Simulation summary

When the reaction CHCHC* → CHC* + CH* on Ru/Si-terminated CsCl-type RuSi(110) precovered with 14.4 Si per nm² (0.97 nm² cell) is calculated with harmonic transition-state theory on r2SCAN+rVV10//rev-vdW-DF2 (remark: the same calculation in rev-vdW-DF2 missed its lab check on clean surfaces' barriers; the barrier may be far too high, as the path may not begin at the reactant's lowest pose; the surface itself rearranges), the log10 of the rate constant of the forward reaction in s⁻¹ at 200 °C is -9.5, the log10 of the rate constant of the forward reaction in s⁻¹ at 300 °C is -5.6 and the log10 of the rate constant of the forward reaction in s⁻¹ at 400 °C is -2.8.
When the reaction Ni(CH3N(CH3)CH2C(CH3)O)(dmap)* → Ni(dmap)* + CH3N(CH3)CH2C(CH3)O* on Al-terminated NiAl(100) (dmap: 1-dimethylamino-2-propoxide) is calculated with harmonic transition-state theory on RPBE//rev-vdW-DF2 (remark: close to its periodic image, so may depend on the cell's size; an earlier saddle may be higher), the log10 of the rate constant of the forward reaction in s⁻¹ at 200 °C is 7.2, the log10 of the rate constant of the forward reaction in s⁻¹ at 300 °C is 8.2 and the log10 of the rate constant of the forward reaction in s⁻¹ at 400 °C is 9.0.
We ran harmonic transition-state theory on r2SCAN+rVV10//rev-vdW-DF2 on Mo(C6H6)2* → Mo(C6H6)* + C6H6* on Mo(110) precovered with 4.6 O atoms/nm² (simulation cell of 1.75 nm² in the surface plane) (remark: the same calculation in rev-vdW-DF2 missed its lab check on clean surfaces' barriers; the path may rise further; only an estimate, as no saddle converged; may be too fast, as any rise to the separated fragments isn't counted) and found that its log10 of the rate constant of the forward reaction in s⁻¹ at 200 °C is 6.1, its log10 of the rate constant of the forward reaction in s⁻¹ at 300 °C is 7.1 and its log10 of the rate constant of the forward reaction in s⁻¹ at 400 °C is 7.9.
When the surface step BH2OC(CH3)(CHC(CH3)(O))* → BHOC(CH3)(CHC(CH3)(O))* + H* on the Ir(111) surface is calculated with harmonic transition-state theory on r2SCAN+rVV10//rev-vdW-DF2 (remark: the same calculation in rev-vdW-DF2 missed its lab check on barriers; a lower, chelated state may have been missed; the barrier may be far too high, as the path may not begin at the reactant's lowest pose; an earlier saddle may be higher), the log10 of the rate constant of the forward reaction in s⁻¹ at 200 °C is 8.1, the log10 of the rate constant of the forward reaction in s⁻¹ at 300 °C is 9.0 and the log10 of the rate constant of the forward reaction in s⁻¹ at 400 °C is 9.6.
When the reaction cyclo[CH2CH2CH2CH2CH2CH2]* → cyclo[CH2CH2CH2CH2CH2CH]* + H* on Pt(111) is calculated with harmonic transition-state theory on r2SCAN+rVV10//rev-vdW-DF2 (remark: the same calculation in rev-vdW-DF2 missed its lab check on barriers), the log10 of the rate constant of the forward reaction in s⁻¹ at 200 °C is 7.4, the log10 of the rate constant of the forward reaction in s⁻¹ at 300 °C is 8.4, the log10 of the rate constant of the forward reaction in s⁻¹ at 400 °C is 9.1, the log10 of the reverse rate coefficient in s⁻¹ per surface site at 300 °C, for unit coverages of the reacting species is 5.5 and the log10 of the reactive sticking coefficient at 300 °C is 0.0.
When BH2N(C(CH3)(NCH3))(CH3)* → Me-amd* + BH2* on the Co(0001) surface (Me-amd: N,N'-dimethylacetamidinate) is calculated with harmonic transition-state theory on RPBE//rev-vdW-DF2 (remark: a lower, chelated state may have been missed), the log10 of the rate constant of the forward reaction in s⁻¹ at 200 °C is 5.2, the log10 of the rate constant of the forward reaction in s⁻¹ at 300 °C is 6.7 and the log10 of the rate constant of the forward reaction in s⁻¹ at 400 °C is 7.8.
When CH3CH* dissociating to CH3* + CH* on Si/Ti-terminated C54 TiSi2(131) in the a < b < c axis convention is calculated with harmonic transition-state theory on rev-vdW-DF2 (remark: this method missed its lab check on barriers), the log10 of the rate constant of the forward reaction in s⁻¹ at 200 °C is 0.1, the log10 of the rate constant of the forward reaction in s⁻¹ at 300 °C is 2.5, the log10 of the rate constant of the forward reaction in s⁻¹ at 400 °C is 4.1 and the log10 of the reverse rate coefficient in s⁻¹ per surface site at 300 °C, for unit coverages of the reacting species is 3.1.
When the reaction AlH2(acac)* → AlH(acac)* + H* on Al/Cu-terminated η2-CuAl(001) (axes b < c < a) (acac: acetylacetonate) is calculated with harmonic transition-state theory on rev-vdW-DF2 (remark: this method missed its lab check on barriers), the log10 of the rate constant of the forward reaction in s⁻¹ at 200 °C is 7.5, the log10 of the rate constant of the forward reaction in s⁻¹ at 300 °C is 8.5, the log10 of the rate constant of the forward reaction in s⁻¹ at 400 °C is 9.2, the log10 of the reverse rate coefficient in s⁻¹ per surface site at 300 °C, for unit coverages of the reacting species is 8.7 and the log10 of the reactive sticking coefficient at 300 °C is 0.0.
We ran harmonic transition-state theory on rev-vdW-DF2 on the reaction HfCpCl3* → HfCpCl2* + Cl* on Hf/N-terminated HfN(100) (remark: this method missed its lab check on barriers) and found that its log10 of the rate constant of the forward reaction in s⁻¹ at 200 °C is 9.4, its log10 of the rate constant of the forward reaction in s⁻¹ at 300 °C is 9.9, its log10 of the rate constant of the forward reaction in s⁻¹ at 400 °C is 10.3, its log10 of the reverse rate coefficient in s⁻¹ per surface site at 300 °C, for unit coverages of the reacting species is 8.4 and its log10 of the reactive sticking coefficient at 300 °C is 0.0.
We ran harmonic transition-state theory on RPBE//rev-vdW-DF2 on the reaction Ru(CH2CHCHCH2)(PhEt)* + O* → Ru(CH2CHCHCH2)* + cyclo[C(CH2CH3)(O)CHCHCHCHCH]* on Ru(0001) precovered with 5.0 O per nm² (1.59 nm² cell, PhEt: ethylbenzene) (remark: a pose with a barely broken bond is lower; an adsorbed state may be short-lived; the barrier may be far too high, as the path may not begin at the reactant's lowest pose; the barrier may be too low, as DFT didn't follow the whole path; DFT didn't follow the whole path; may be too fast, as any rise to the separated fragments isn't counted) and found that its log10 of the forward rate constant in site⁻¹ s⁻¹ at 200 °C and unit coverages is 2.7, its log10 of the forward rate constant in site⁻¹ s⁻¹ at 300 °C and unit coverages is 4.5 and its log10 of the forward rate constant in site⁻¹ s⁻¹ at 400 °C and unit coverages is 5.8.
We ran harmonic transition-state theory on RPBE//rev-vdW-DF2 on the reaction Al(CH3CH(CH2)CH3)2* → Al(CH3CH(CH2)CH3)* + CH3CH(CH2)CH3* on Al/Cu-terminated θ-CuAl2(101) and found that its log10 of the rate constant of the forward reaction in s⁻¹ at 200 °C is 6.5, its log10 of the rate constant of the forward reaction in s⁻¹ at 300 °C is 7.5, its log10 of the rate constant of the forward reaction in s⁻¹ at 400 °C is 8.3 and its log10 of the reverse rate coefficient in s⁻¹ per surface site at 300 °C, for unit coverages of the reacting species is 5.0.
We ran harmonic transition-state theory on rev-vdW-DF2 on the reaction CH3C(CH)CH3* → CH3CCH3* + CH* on Mo/Si-terminated tetragonal MoSi2(110) (remark: this method missed its lab check on barriers; the barrier may be too low, as DFT didn't follow the whole path) and found that its log10 of the rate constant of the forward reaction in s⁻¹ at 200 °C is 7.3, its log10 of the rate constant of the forward reaction in s⁻¹ at 300 °C is 8.5, its log10 of the rate constant of the forward reaction in s⁻¹ at 400 °C is 9.3 and its log10 of the reverse rate coefficient in s⁻¹ per surface site at 300 °C, for unit coverages of the reacting species is 3.1.
We ran harmonic transition-state theory on optB88-vdW//rev-vdW-DF2 on the reaction Al(iPr-amd)* → Al* + iPr-amd* on Al-terminated Ni2Al3(10-11) (iPr-amd: N,N'-diisopropylacetamidinate) (remark: the same calculation in rev-vdW-DF2 missed its lab check on barriers; DFT didn't follow the whole path) and found that its log10 of the rate constant of the forward reaction in s⁻¹ at 200 °C is 3.9, its log10 of the rate constant of the forward reaction in s⁻¹ at 300 °C is 5.7, its log10 of the rate constant of the forward reaction in s⁻¹ at 400 °C is 6.9 and its log10 of the reverse rate coefficient in s⁻¹ per surface site at 300 °C, for unit coverages of the reacting species is -0.4.
We ran harmonic transition-state theory on optB88-vdW//rev-vdW-DF2 on SiCl3N(C(CH3)(NCH3))(CH3)* → SiCl2N(C(CH3)(NCH3))(CH3)* + Cl* on the Co/Si-terminated CoSi2(110) surface (remark: the same calculation in rev-vdW-DF2 missed its lab check on barriers; a lower, chelated state may have been missed; the saddle is mainly another motion than the bond's breaking) and found that its log10 of the rate constant of the forward reaction in s⁻¹ at 200 °C is 6.6, its log10 of the rate constant of the forward reaction in s⁻¹ at 300 °C is 7.5 and its log10 of the rate constant of the forward reaction in s⁻¹ at 400 °C is 8.1.
When the reaction SiClF2* → SiF2* + Cl* on Si-terminated HfSi(210) (axes b < c < a) is calculated with harmonic transition-state theory on rev-vdW-DF2 (remark: this method missed its lab check on barriers), the log10 of the rate constant of the forward reaction in s⁻¹ at 200 °C is 12.1, the log10 of the rate constant of the forward reaction in s⁻¹ at 300 °C is 12.2, the log10 of the rate constant of the forward reaction in s⁻¹ at 400 °C is 12.3 and the log10 of the reverse rate coefficient in s⁻¹ per surface site at 300 °C, for unit coverages of the reacting species is 11.3.
We ran harmonic transition-state theory on rev-vdW-DF2 on the reaction Rh(C2H4)2(acac)* → Rh(CH3C(O)CHC(CH2)O)(C2H4)2* + H* on Rh(211) precovered with 5.6 Al per nm² (1.78 nm² cell, acac: acetylacetonate) (remark: this method missed its lab check on clean surfaces' barriers; it may split as it lands; may be too fast, as any rise to the separated fragments isn't counted) and found that its log10 of the rate constant of the forward reaction in s⁻¹ at 200 °C is 9.4, its log10 of the rate constant of the forward reaction in s⁻¹ at 300 °C is 9.7 and its log10 of the rate constant of the forward reaction in s⁻¹ at 400 °C is 10.0.
We ran harmonic transition-state theory on rev-vdW-DF2 on dissociation of adsorbed CH2 into CH* and H* on Al-terminated ZrAl3(110) (D0₂₃ structure) (remark: this method missed its lab check on barriers) and found that its log10 of the rate constant of the forward reaction in s⁻¹ at 200 °C is 2.0, its log10 of the rate constant of the forward reaction in s⁻¹ at 300 °C is 4.0, its log10 of the rate constant of the forward reaction in s⁻¹ at 400 °C is 5.3 and its log10 of the reverse rate coefficient in s⁻¹ per surface site at 300 °C, for unit coverages of the reacting species is 6.1.
When the reaction Si3H8* → SiH3SiH2* + SiH3* on Co/Si-terminated CoSi(100) precovered with 3.2 Me-amd per nm² (1.56 nm² cell, Me-amd: N,N'-dimethylacetamidinate) is calculated with harmonic transition-state theory on RPBE//rev-vdW-DF2 (remark: it may split as it lands; the layer has a lower arrangement that the search missed; the barrier may be far too high, as the path may not begin at the reactant's lowest pose; the barrier may be too low, as DFT didn't follow the whole path; the reactant is unbound in this method, so this means little), the log10 of the rate constant of the forward reaction in s⁻¹ at 200 °C is -25.0, the log10 of the rate constant of the forward reaction in s⁻¹ at 300 °C is -18.9 and the log10 of the rate constant of the forward reaction in s⁻¹ at 400 °C is -14.5.
We ran harmonic transition-state theory on RPBE//rev-vdW-DF2 on the bond-breaking step that turns adsorbed Al(CH3)Cl into adsorbed Al(CH3) plus chlorine adatom on Al/Ru-terminated RuAl(110) and found that its log10 of the rate constant of the forward reaction in s⁻¹ at 200 °C is 11.1, its log10 of the rate constant of the forward reaction in s⁻¹ at 300 °C is 11.3, its log10 of the rate constant of the forward reaction in s⁻¹ at 400 °C is 11.5 and its log10 of the reverse rate coefficient in s⁻¹ per surface site at 300 °C, for unit coverages of the reacting species is 11.5.
When the reaction SiH3N(CH3)2* → N(CH3)2* + SiH3* on Si-terminated TaSi2(10-12) precovered with 7.9 CH3O per nm² (1.53 nm² cell) is calculated with harmonic transition-state theory on rev-vdW-DF2 (remark: this method missed its lab check on clean surfaces' barriers; the surface itself rearranges; the layer rearranges into a lower form than its reference; an adsorbed state may be short-lived; it may split as it lands; the layer has a lower arrangement that the search missed; counts from the reactant's rearranged layer; the top may be too high, as its layer is in a higher form than the reactant's; the search may have missed a lower arrangement of the layer; may include a further rebuilding of the surface; only an estimate, as no saddle converged; may be too fast, as any rise to the separated fragments isn't counted), the log10 of the rate constant of the forward reaction in s⁻¹ at 200 °C is -4.5, the log10 of the rate constant of the forward reaction in s⁻¹ at 300 °C is -2.1 and the log10 of the rate constant of the forward reaction in s⁻¹ at 400 °C is -0.5.
When the reaction Ti(CH3)Cl3* + AlI2* → Ti(CH3)Cl2* + AlClI2* on the Al-terminated Al3Ti(110) surface is calculated with harmonic transition-state theory on optB88-vdW//rev-vdW-DF2 (remark: the same calculation in rev-vdW-DF2 missed its lab check on barriers), the log10 of the forward rate constant in site⁻¹ s⁻¹ at 200 °C and unit coverages is 8.4, the log10 of the forward rate constant in site⁻¹ s⁻¹ at 300 °C and unit coverages is 9.2, the log10 of the forward rate constant in site⁻¹ s⁻¹ at 400 °C and unit coverages is 9.8 and the log10 of the reverse rate coefficient in s⁻¹ per surface site at 300 °C, for unit coverages of the reacting species is 11.1.